Compound & Case & Functional & Remark & Ca 2p core-level shift with respect to Ca_Ga in the -1 charge state [eV] & Ca 2p BE shift due to initial-state effects, relative to the Ca-on-Ga defect at q = -1 [eV] & Final-state screening term in ΔE$_{B}$(Ca 2p) relative to Ca_Ga(q = -1) [eV] \\
\hline
gallium nitride (GaN) & P on the N site next to Ca on the Ga site, charge +1, atom: Ca with 3 N at 2.22 to 2.25 Å and 1 P at 2.64 Å, part of the defect & r²SCAN ΔSCF & such values missed their lab check, which had only other elements & 1.35 & 1.54 & -0.19 \\